Computed values

| Formula | System | Theory | Remark | Result |
|---|---|---|---|---|
| gaseous SiF3CH3 | 10 Pa diluted in 100 Pa N2 | unimolecular rate theory on PBE0-D3(BJ) | the same calculation in ωB97M-V missed its lab check on main-group rates | log10 of the upper limit to the total single-step unimolecular decomposition rate in s⁻¹ at 100 °C -39.4; log10 of the upper limit to the total single-step unimolecular decomposition rate in s⁻¹ at 200 °C -27.2; log10 of the upper limit to the total single-step unimolecular decomposition rate in s⁻¹ at 300 °C -19.2; log10 of the upper limit to the total single-step unimolecular decomposition rate in s⁻¹ at 400 °C -13.7 |
| gaseous HfBr3 | 10 Pa diluted in 100 Pa N2 | unimolecular rate theory on CCSD(T)//PBE0-D3(BJ) | the same calculation in ωB97M-V missed its lab check on main-group rates | log10 of the upper limit to the total single-step unimolecular decomposition rate in s⁻¹ at 100 °C -44.4; log10 of the upper limit to the total single-step unimolecular decomposition rate in s⁻¹ at 200 °C -32.3; log10 of the upper limit to the total single-step unimolecular decomposition rate in s⁻¹ at 300 °C -24.5; log10 of the upper limit to the total single-step unimolecular decomposition rate in s⁻¹ at 400 °C -19.1 |
| gaseous SiH3OC(CF3)(CHC(CF3)(O)) | 10 Pa in 100 Pa of N2 | unimolecular rate theory on CCSD(T)//PBE0-D3(BJ) | the same calculation in ωB97M-V missed its lab check on main-group rates; faster routes may be missing | log10 of the upper limit to the total single-step unimolecular decomposition rate in s⁻¹ at 100 °C -8.1; log10 of the upper limit to the total single-step unimolecular decomposition rate in s⁻¹ at 200 °C -3.1; log10 of the upper limit to the total single-step unimolecular decomposition rate in s⁻¹ at 300 °C 0.2; log10 of the upper limit to the total single-step unimolecular decomposition rate in s⁻¹ at 400 °C 2.5; lower bound on decomposition temperature T_dec, defined by a total one-step unimolecular rate of 0.01 s⁻¹ 230 °C |
| gaseous cyclo[C(CH2CH3)CH2CH2CHCHCH] | 10 Pa diluted in 100 Pa N2 | unimolecular rate theory on ωB97M(2)//PBE0-D3(BJ) | the same calculation in ωB97M-V missed its lab check on main-group rates; faster routes may be missing | log10 of the upper limit to the total single-step unimolecular decomposition rate in s⁻¹ at 100 °C -22.3; log10 of the upper limit to the total single-step unimolecular decomposition rate in s⁻¹ at 200 °C -13.6; log10 of the upper limit to the total single-step unimolecular decomposition rate in s⁻¹ at 300 °C -7.9; log10 of the upper limit to the total single-step unimolecular decomposition rate in s⁻¹ at 400 °C -3.9; lower bound on decomposition temperature T_dec, defined by a total one-step unimolecular rate of 0.01 s⁻¹ 460 °C |
| gaseous Ru(CH2CHCHCH2)(PhEt) | 10 Pa in 100 Pa of N2, PhEt: ethylbenzene | unimolecular rate theory on PBE0-D3(BJ) | the same calculation in ωB97M-V missed its lab check on main-group rates | log10 of the upper limit to the total single-step unimolecular decomposition rate in s⁻¹ at 100 °C -22.2; log10 of the upper limit to the total single-step unimolecular decomposition rate in s⁻¹ at 200 °C -13.3; log10 of the upper limit to the total single-step unimolecular decomposition rate in s⁻¹ at 300 °C -7.5; log10 of the upper limit to the total single-step unimolecular decomposition rate in s⁻¹ at 400 °C -3.5; lower bound on decomposition temperature T_dec, defined by a total one-step unimolecular rate of 0.01 s⁻¹ 445 °C |
| gaseous WF5 | 10 Pa in 100 Pa of N2 | unimolecular rate theory on CCSD(T)//PBE0-D3(BJ) | the same calculation in ωB97M-V missed its lab check on main-group rates | log10 of the upper limit to the total single-step unimolecular decomposition rate in s⁻¹ at 100 °C -45.1; log10 of the upper limit to the total single-step unimolecular decomposition rate in s⁻¹ at 200 °C -32.2; log10 of the upper limit to the total single-step unimolecular decomposition rate in s⁻¹ at 300 °C -23.7; log10 of the upper limit to the total single-step unimolecular decomposition rate in s⁻¹ at 400 °C -17.8 |
| gaseous POF3 | 10 Pa diluted in 100 Pa N2 | unimolecular rate theory on PBE0-D3(BJ) | the same calculation in ωB97M-V missed its lab check on main-group rates; the fastest channel needs a change of spin, so may be far slower | log10 of the upper limit to the total single-step unimolecular decomposition rate in s⁻¹ at 100 °C -57.7; log10 of the upper limit to the total single-step unimolecular decomposition rate in s⁻¹ at 200 °C -42.2; log10 of the upper limit to the total single-step unimolecular decomposition rate in s⁻¹ at 300 °C -32.2; log10 of the upper limit to the total single-step unimolecular decomposition rate in s⁻¹ at 400 °C -25.3 |
| gaseous Ir(acac)(CO)2 | 10 Pa in 100 Pa of N2, acac: acetylacetonate | unimolecular rate theory on CCSD(T)//PBE0-D3(BJ) | the same calculation in ωB97M-V missed its lab check on main-group rates | log10 of the upper limit to the total single-step unimolecular decomposition rate in s⁻¹ at 100 °C -21.3; log10 of the upper limit to the total single-step unimolecular decomposition rate in s⁻¹ at 200 °C -12.9; log10 of the upper limit to the total single-step unimolecular decomposition rate in s⁻¹ at 300 °C -7.4; log10 of the upper limit to the total single-step unimolecular decomposition rate in s⁻¹ at 400 °C -3.6; lower bound on decomposition temperature T_dec, defined by a total one-step unimolecular rate of 0.01 s⁻¹ 450 °C |
| gaseous (CH3)3CNH2 | 10 Pa diluted in 100 Pa N2 | unimolecular rate theory on r2SCAN-D4//PBE0-D3(BJ) | the same calculation in ωB97M-V missed its lab check on main-group rates | log10 of the upper limit to the total single-step unimolecular decomposition rate in s⁻¹ at 100 °C -22.7; log10 of the upper limit to the total single-step unimolecular decomposition rate in s⁻¹ at 200 °C -13.7; log10 of the upper limit to the total single-step unimolecular decomposition rate in s⁻¹ at 300 °C -7.9; log10 of the upper limit to the total single-step unimolecular decomposition rate in s⁻¹ at 400 °C -3.9; lower bound on decomposition temperature T_dec, defined by a total one-step unimolecular rate of 0.01 s⁻¹ 460 °C |
| gaseous Al(CH3CH(CH2)CH3)2(hfac) | 10 Pa in 100 Pa of N2, hfac: hexafluoroacetylacetonate | unimolecular rate theory on PBE0-D3(BJ) | the same calculation in ωB97M-V missed its lab check on main-group rates; faster routes may be missing | log10 of the upper limit to the total single-step unimolecular decomposition rate in s⁻¹ at 100 °C -10.3; log10 of the upper limit to the total single-step unimolecular decomposition rate in s⁻¹ at 200 °C -3.7; log10 of the upper limit to the total single-step unimolecular decomposition rate in s⁻¹ at 300 °C 0.7; log10 of the upper limit to the total single-step unimolecular decomposition rate in s⁻¹ at 400 °C 3.7; lower bound on decomposition temperature T_dec, defined by a total one-step unimolecular rate of 0.01 s⁻¹ 235 °C |
| gaseous CH3CH(CH3)NHCCH | 10 Pa diluted in 100 Pa N2 | unimolecular rate theory on ωB97M(2)//PBE0-D3(BJ) | the same calculation in ωB97M-V missed its lab check on main-group rates; faster routes may be missing | log10 of the upper limit to the total single-step unimolecular decomposition rate in s⁻¹ at 100 °C -21.7; log10 of the upper limit to the total single-step unimolecular decomposition rate in s⁻¹ at 200 °C -12.9; log10 of the upper limit to the total single-step unimolecular decomposition rate in s⁻¹ at 300 °C -7.2; log10 of the upper limit to the total single-step unimolecular decomposition rate in s⁻¹ at 400 °C -3.2; lower bound on decomposition temperature T_dec, defined by a total one-step unimolecular rate of 0.01 s⁻¹ 435 °C |
| gaseous AlCl | 10 Pa diluted in 100 Pa N2 | unimolecular rate theory on CCSD(T)//PBE0-D3(BJ) | the same calculation in ωB97M-V missed its lab check on main-group rates | log10 of the upper limit to the total single-step unimolecular decomposition rate in s⁻¹ at 100 °C -62.0; log10 of the upper limit to the total single-step unimolecular decomposition rate in s⁻¹ at 200 °C -47.5; log10 of the upper limit to the total single-step unimolecular decomposition rate in s⁻¹ at 300 °C -38.0; log10 of the upper limit to the total single-step unimolecular decomposition rate in s⁻¹ at 400 °C -31.4 |
| gaseous Nb(CH3)3Cl2 | 10 Pa diluted in 100 Pa N2 | unimolecular rate theory on ωB97M-V//PBE0-D3(BJ) | this method missed its lab check on main-group rates; faster routes may be missing | log10 of the upper limit to the total single-step unimolecular decomposition rate in s⁻¹ at 100 °C -7.1; log10 of the upper limit to the total single-step unimolecular decomposition rate in s⁻¹ at 200 °C -1.5; log10 of the upper limit to the total single-step unimolecular decomposition rate in s⁻¹ at 300 °C 2.0; log10 of the upper limit to the total single-step unimolecular decomposition rate in s⁻¹ at 400 °C 4.1; lower bound on decomposition temperature T_dec, defined by a total one-step unimolecular rate of 0.01 s⁻¹ 190 °C |
| gaseous Rh(CH2CHCH2)(CO)2 | 10 Pa diluted in 100 Pa N2 | unimolecular rate theory on r2SCAN-D4//PBE0-D3(BJ) | the same calculation in ωB97M-V missed its lab check on main-group rates | log10 of the upper limit to the total single-step unimolecular decomposition rate in s⁻¹ at 100 °C -11.6; log10 of the upper limit to the total single-step unimolecular decomposition rate in s⁻¹ at 200 °C -5.3; log10 of the upper limit to the total single-step unimolecular decomposition rate in s⁻¹ at 300 °C -1.3; log10 of the upper limit to the total single-step unimolecular decomposition rate in s⁻¹ at 400 °C 1.5; lower bound on decomposition temperature T_dec, defined by a total one-step unimolecular rate of 0.01 s⁻¹ 280 °C |
| gaseous WO2Cl2 | 10 Pa diluted in 100 Pa N2 | unimolecular rate theory on r2SCAN-D4//PBE0-D3(BJ) | the same calculation in ωB97M-V missed its lab check on main-group rates | log10 of the upper limit to the total single-step unimolecular decomposition rate in s⁻¹ at 100 °C -46.6; log10 of the upper limit to the total single-step unimolecular decomposition rate in s⁻¹ at 200 °C -33.5; log10 of the upper limit to the total single-step unimolecular decomposition rate in s⁻¹ at 300 °C -25.0; log10 of the upper limit to the total single-step unimolecular decomposition rate in s⁻¹ at 400 °C -19.2 |
| gaseous Al(CH3)2Cl | 10 Pa diluted in 100 Pa N2 | unimolecular rate theory on PBE0-D3(BJ) | the same calculation in ωB97M-V missed its lab check on main-group rates; faster routes may be missing | log10 of the upper limit to the total single-step unimolecular decomposition rate in s⁻¹ at 100 °C -31.2; log10 of the upper limit to the total single-step unimolecular decomposition rate in s⁻¹ at 200 °C -19.4; log10 of the upper limit to the total single-step unimolecular decomposition rate in s⁻¹ at 300 °C -12.7; log10 of the upper limit to the total single-step unimolecular decomposition rate in s⁻¹ at 400 °C -8.1; lower bound on decomposition temperature T_dec, defined by a total one-step unimolecular rate of 0.01 s⁻¹ 615 °C |
| gaseous NbCl3 | 10 Pa in 100 Pa of N2 | unimolecular rate theory on PBE0-D3(BJ) | the same calculation in ωB97M-V missed its lab check on main-group rates | log10 of the upper limit to the total single-step unimolecular decomposition rate in s⁻¹ at 100 °C -43.8; log10 of the upper limit to the total single-step unimolecular decomposition rate in s⁻¹ at 200 °C -31.8; log10 of the upper limit to the total single-step unimolecular decomposition rate in s⁻¹ at 300 °C -24.1; log10 of the upper limit to the total single-step unimolecular decomposition rate in s⁻¹ at 400 °C -18.8 |
| gaseous CH3Cl | 10 Pa diluted in 100 Pa N2 | unimolecular rate theory on PBE0-D3(BJ) | the same calculation in ωB97M-V missed its lab check on main-group rates | log10 of the upper limit to the total single-step unimolecular decomposition rate in s⁻¹ at 100 °C -35.5; log10 of the upper limit to the total single-step unimolecular decomposition rate in s⁻¹ at 200 °C -25.4; log10 of the upper limit to the total single-step unimolecular decomposition rate in s⁻¹ at 300 °C -18.8; log10 of the upper limit to the total single-step unimolecular decomposition rate in s⁻¹ at 400 °C -14.2 |
| gaseous NHNH | 10 Pa diluted in 100 Pa N2 | unimolecular rate theory on CCSD(T)//PBE0-D3(BJ) | the same calculation in ωB97M-V missed its lab check on main-group rates; faster routes may be missing | log10 of the upper limit to the total single-step unimolecular decomposition rate in s⁻¹ at 100 °C -26.5; log10 of the upper limit to the total single-step unimolecular decomposition rate in s⁻¹ at 200 °C -18.8; log10 of the upper limit to the total single-step unimolecular decomposition rate in s⁻¹ at 300 °C -13.7; log10 of the upper limit to the total single-step unimolecular decomposition rate in s⁻¹ at 400 °C -10.2 |
| gaseous AlI | 10 Pa diluted in 100 Pa N2 | unimolecular rate theory on ωB97M(2)//PBE0-D3(BJ) | the same calculation in ωB97M-V missed its lab check on main-group rates | log10 of the upper limit to the total single-step unimolecular decomposition rate in s⁻¹ at 100 °C -43.1; log10 of the upper limit to the total single-step unimolecular decomposition rate in s⁻¹ at 200 °C -32.6; log10 of the upper limit to the total single-step unimolecular decomposition rate in s⁻¹ at 300 °C -25.8; log10 of the upper limit to the total single-step unimolecular decomposition rate in s⁻¹ at 400 °C -20.9 |
| gaseous WO2Br2 | 10 Pa diluted in 100 Pa N2 | unimolecular rate theory on ωB97M-V//PBE0-D3(BJ) | this method missed its lab check on main-group rates | log10 of the upper limit to the total single-step unimolecular decomposition rate in s⁻¹ at 100 °C -34.1; log10 of the upper limit to the total single-step unimolecular decomposition rate in s⁻¹ at 200 °C -23.8; log10 of the upper limit to the total single-step unimolecular decomposition rate in s⁻¹ at 300 °C -17.2; log10 of the upper limit to the total single-step unimolecular decomposition rate in s⁻¹ at 400 °C -12.7 |
| gaseous CH3NH2 | 10 Pa diluted in 100 Pa N2 | unimolecular rate theory on r2SCAN-D4//PBE0-D3(BJ) | the same calculation in ωB97M-V missed its lab check on main-group rates | log10 of the upper limit to the total single-step unimolecular decomposition rate in s⁻¹ at 100 °C -29.0; log10 of the upper limit to the total single-step unimolecular decomposition rate in s⁻¹ at 200 °C -19.8; log10 of the upper limit to the total single-step unimolecular decomposition rate in s⁻¹ at 300 °C -13.9; log10 of the upper limit to the total single-step unimolecular decomposition rate in s⁻¹ at 400 °C -9.8; lower bound on decomposition temperature T_dec, defined by a total one-step unimolecular rate of 0.01 s⁻¹ 745 °C |
| gaseous AlH2(EtCp) | 10 Pa in 100 Pa of N2 | unimolecular rate theory on r2SCAN-D4//PBE0-D3(BJ) | the same calculation in ωB97M-V missed its lab check on main-group rates | log10 of the upper limit to the total single-step unimolecular decomposition rate in s⁻¹ at 100 °C -12.5; log10 of the upper limit to the total single-step unimolecular decomposition rate in s⁻¹ at 200 °C -7.1; log10 of the upper limit to the total single-step unimolecular decomposition rate in s⁻¹ at 300 °C -3.5; log10 of the upper limit to the total single-step unimolecular decomposition rate in s⁻¹ at 400 °C -1.0; lower bound on decomposition temperature T_dec, defined by a total one-step unimolecular rate of 0.01 s⁻¹ 355 °C |
| gaseous IrF6 | 10 Pa diluted in 100 Pa N2 | unimolecular rate theory on ωB97M-V//PBE0-D3(BJ) | this method missed its lab check on main-group rates | log10 of the upper limit to the total single-step unimolecular decomposition rate in s⁻¹ at 100 °C -20.8; log10 of the upper limit to the total single-step unimolecular decomposition rate in s⁻¹ at 200 °C -12.5; log10 of the upper limit to the total single-step unimolecular decomposition rate in s⁻¹ at 300 °C -7.4; log10 of the upper limit to the total single-step unimolecular decomposition rate in s⁻¹ at 400 °C -4.0; lower bound on decomposition temperature T_dec, defined by a total one-step unimolecular rate of 0.01 s⁻¹ 480 °C |